Computed values

At the WC level, tetragonal GaTi₃ (I4/mmm) shows a density of states within about 0.2 eV of the Fermi energy of 0.959 states/eV per atom and a mean Fermi velocity ⟨vF⟩ of 2.483 10⁵ m/s.
At the r2SCAN level, hexagonal YOF (P6₃/mmc) shows an electron effective mass m* of 0.57 mₑ.
According to rSCAN, trigonal ordered Ga₀.₈₇₅Al₀.₁₂₅S (P3m1) has an electron effective mass m* of 0.67 mₑ.
According to PET-OMat-S (machine-learned potential), orthorhombic ordered Cd₀.₅Hg₀.₂₅Zn₀.₂₅Se (Ima2) has a B0 of 46 GPa.
At the PET-OMat-S (machine-learned potential) level, tetragonal CuAg (P4/mmm) shows a volume per atom of 14.8 A^3/atom.
According to PBEsol, orthorhombic AlTi₅ (Cmmm) ((001) plane strained biaxially by -1.6%) (remark: doubtful: the average over energy may be far from the value at the Fermi level itself, and can even change the other way) has a density of states within about 0.2 eV of the Fermi energy of 1.269 states/eV per atom.
At the PBEsol+SOC level, Mn3N (P6322) shows a density of states within about 0.2 eV of the Fermi energy of 1.267 states/eV per atom, a highest spin moment of any atom of 0.861 μB and a magnitude of the largest atomic orbital magnetic moment of 0.008 μB.
At the HSE06 level, tetragonal GeSn₂Zn₃O₆ (P4mm) (at 2 GPa) shows a calculated minimum direct band gap of 2.528 eV.
According to mBEEF, tetragonal Mn₃CrMo₄ (P4/mmm) ((001) in-plane biaxial strain of +3%, no out-of-plane cell relaxation) (remark: doubtful) has a magnetic moment of 0.58 μB/atom.
At the LDA level, orthorhombic AlRu₆Ti (Pmm2) shows a density of states within about 0.2 eV of the Fermi energy of 0.960 states/eV per atom.
At the HSE06 level, tetragonal Ga₂TiZn (P4/mmm) (lattice fixed to that of MgTiGa₂) shows a single-crystal elastic constant C13 of 38.75 GPa, a single-crystal elastic constant C33 of 176.5 GPa, a single-crystal elastic constant C44 of 44.42 GPa, a VRH Poisson's ratio of 0.216, a longitudinal wave velocity of the polycrystalline aggregate of 4.824 km s⁻¹ and a shear sound speed (polycrystalline) of 2.902 km s⁻¹.
At the BEEF-vdW level, monoclinic SnSeO₅ (C2/c) (at 6 GPa) shows a mh* (harmonic average over directions) of 2.857 mₑ and a median of the optical transition energies of 8.788 eV.